Q: What does r2SCAN meta-GGA give for an O vacancy in the interfacial region of orthorhombic HfO₂(100) on amorphous SiO₂ (1.8 Å into the orthorhombic HfO2 from interface 1, total charge 0, reaction: the O vacancy + H2 → 2 H on its cations) (remark: one path at one site in one model; an end point may not be fully relaxed; the path dips below its end; not checked against measurements)?
A: The reaction energy (final less initial state) is -1.20 eV.